At the SG4 level, MgSrCu₂ intermetallic (P6₃/mmc) shows an average DOS within approximately ±0.2 eV of the Fermi level of 0.466 states/eV per atom. According to r2SCAN+rVV10, Ti₆InPb intermetallic (Pm-3) has an average DOS within approximately ±0.2 eV of the Fermi level of 1.486 states/eV per atom. According to HSE, Ta2Nb3Mn (R-3m) has an average DOS within approximately ±0.2 eV of the Fermi level of 0.355 states/eV per atom. According to r2SCAN+SOC, Ga₂In₂N₃Sb (Amm2) (remark: doubtful) has an average DOS within approximately ±0.2 eV of the Fermi level of 0.139 states/eV per atom.